Computed values

HSE06 on r2SCAN geometries gives a Zn atom (bonded to 4 O at 1.94 to 2.11 Å) in a-InGaZnO4 (low density, 4.75 g/cc) (pristine, quenched model 6) (remark: such values missed their lab check; a learned potential made the glass; the sign means little, as η is near 1) a zinc-67 quadrupolar coupling C_Q of -22.4 MHz.